amorphous SiO2 with 4.1 Si-CH3 per nm², C atom (in C6H10; bonded to 2 C, and to C of the surface) of reacted 3-hexyne (turned into C7H13 (with CH3 from the slab, on Si)), coverage 0.69 per nm² by r2SCAN ΔSCF on r2SCAN+rVV10 geometries (remark: not checked against measurements; one small patch, and a learned potential made the glass; other products may be lower) → core-level C 1s binding-energy shift (relative to C bonded to 2 C in gaseous hexyne) -0.31 eV, initial-state part of the C 1s shift (relative to C bonded to 2 C in gaseous hexyne) 0.92 eV, final-state (screening) part of the C 1s shift (relative to C bonded to 2 C in gaseous hexyne) -1.23 eV